First-principles data

Calculations on AgMn₂AsTe₄ (space group I4̄2m, No. 121) with PBEsol (remark: not the ground state) yield a density of 5.448 g/cm³, a mean distance to the nearest neighbour of 2.687 Å, a lattice constant a of 6.321 Å, a lattice constant c of 12.25 Å and a mean distance from Mn to its 4 nearest neighbours of 2.664 Å.